Task: estimate the DFT-PBEsol result for orthorhombic CuCo₂Ni (space group Pmm2).
Answer: average DOS within approximately ±0.2 eV of the Fermi level 1.093 states/eV per atom, average v_F 2.524 10⁵ m/s, degree of spin polarisation around E_F -71.02 % and largest on-site spin moment 1.675 μB

Task: estimate the DFT-PBEsol result for orthorhombic Au₂Ag₃In₃ (space group Pmm2) (-4.5% uniaxial strain along [100]).
Answer: average DOS within approximately ±0.2 eV of the Fermi level 0.308 states/eV per atom and uniaxial stress σ (positive in tension) -1.508 GPa

Q: What does PBE+D3(BJ) give for hexagonal ReSSe (space group P6₃mc)?
A: The average DOS within approximately ±0.2 eV of the Fermi level is 0.725 states/eV per atom.

Q: What does DFT (LDA) give for Co4HfNbSi4 (space group Cmmm) (+1.6% biaxial strain in the (010) plane)?
A: The average DOS within approximately ±0.2 eV of the Fermi level is 0.549 states/eV per atom, the E(ε) − E(0) is 7.689 meV per atom and the mean in-plane stress σ_∥ (positive = tensile) is 5.846 GPa.

Task: estimate the DFT (LDA) result for monoclinic ordered NbW₀.₅Mo₀.₅ (space group P2/m) (-3.6% biaxial strain in the (100) plane).
Answer: average DOS within approximately ±0.2 eV of the Fermi level 0.577 states/eV per atom, average v_F 6.827 10⁵ m/s, E(ε) − E(0) 38.61 meV per atom and mean in-plane stress σ_∥ (positive = tensile) -11.23 GPa

Task: estimate the DFT-r2SCAN result for trigonal VMoN₂ (space group P3̄m1).
Answer: average DOS within approximately ±0.2 eV of the Fermi level 0.476 states/eV per atom and average v_F 4.847 10⁵ m/s

Q: What does WC+SOC give for trigonal WSnTe₄ (space group P3m1) (at 3 GPa) (remark: doubtful: the result may have an error that comes from the set-up or the analysis)?
A: The average DOS within approximately ±0.2 eV of the Fermi level is 0.603 states/eV per atom.

Task: estimate the DFT-PBEsol result for Mn3HgSTe3 (space group P3m1) (remark: doubtful).
Answer: average DOS within approximately ±0.2 eV of the Fermi level 0.369 states/eV per atom

Task: estimate the DFT (LDA) result for CaSn (space group Cmcm).
Answer: average DOS within approximately ±0.2 eV of the Fermi level 0.509 states/eV per atom

Task: estimate the TPSS result for tetragonal MgSnSTe (space group P4/mmm) (at 1.5 GPa) (remark: doubtful).
Answer: average DOS within approximately ±0.2 eV of the Fermi level 0.085 states/eV per atom

Task: estimate the DFT-PBE result for rhombohedral Li₄Zn₂PbSn (space group R3̄m).
Answer: average DOS within approximately ±0.2 eV of the Fermi level 0.318 states/eV per atom

Q: What does DFT-PBEsol give for Li2RhAl (space group F-43m)?
A: The average DOS within approximately ±0.2 eV of the Fermi level is 0.333 states/eV per atom, the average v_F is 7.747 10⁵ m/s, the G_H is 39.28 GPa, the isotropic Young's modulus in the Voigt–Reuss–Hill (VRH) scheme is 102.3 GPa, the second-order elastic constant C11 is 114.6 GPa and the second-order elastic constant C12 is 71.88 GPa.